Simulation summary

HSE06 run on baddeleyite-type HfO2, N atom occupying an O lattice site complexed with the H interstitial (N_O–H_i), on the O site with 3 Hf neighbours at a mean 2.08 Å, net spin 1 μB at charge +3 and 0 μB at charge +2, in a metastable form at charge +2 (remark: one charge is never the lowest (negative U); it has rearranged away from the named sites; the pair isn't bound at some charges; such values missed their lab check) finished: lattice relaxation energy in charge state +3, starting from the relaxed structure of charge state +2 = 1.72 eV, electron–phonon coupling strength (Huang–Rhys factor) in charge state +3, from the geometry of charge state +2 = 67, effective harmonic phonon energy of the q = +3 potential energy curve in the +3/+2 configuration coordinate diagram = 23 meV, lattice relaxation energy in charge state +2, starting from the relaxed structure of charge state +3 = 1.32 eV, electron–phonon coupling strength (Huang–Rhys factor) in charge state +2, from the geometry of charge state +3 = 47, effective harmonic phonon energy of the q = +2 potential energy curve in the +3/+2 configuration coordinate diagram = 24 meV
ωB97M-V//ωB97X-D3(BJ) run on the gas-phase dissociative electron attachment e⁻ + GaH2(SMe) → GaH2 + SMe⁻ (remark: not checked against measurements) finished: thermodynamic energy threshold E_thr at 0 K = 1.72 eV
TASK on r²SCAN geometries run on 3C-SiC (F-43m) with Ga on 1.56% of the Si sites (7.6×10²⁰ cm⁻³), periodic array of neutral dopants, at the undoped r2SCAN lattice, no spin-orbit coupling (remark: not checked against measurements) finished: valence-band shift ΔEv relative to the undoped crystal, aligned at the host cores = 0.108 eV, unfolded weight at the valence band edge Ev = 83 %, proportion of the VBM wavefunction residing on Ga = 4.2 %, CBM energy of the doped crystal relative to the pristine CBM, after alignment at the host cores = 0.057 eV, retained spectral weight at the conduction band minimum (CBM) = 99 %, atom-projected weight of Ga at the conduction band edge EC = 1.0 %
HSE06 on r²SCAN geometries run on amorphous In-Ga-Zn oxide (In:Ga:Zn = 4:2:3), 32 In atoms, defect-free, quenched sample 4 (remark: such values missed their lab check, which had only other elements; a learned potential made the glass) finished: ¹¹⁵In C_Q magnitude averaged over all sites = 221 MHz, average absolute nuclear quadrupole coupling constant (C_Q) of ¹¹⁵In for the 14 sites with 5-fold oxygen coordination = 235 MHz, average absolute nuclear quadrupole coupling constant (C_Q) of ¹¹⁵In for the 17 sites with 6-fold oxygen coordination = 209 MHz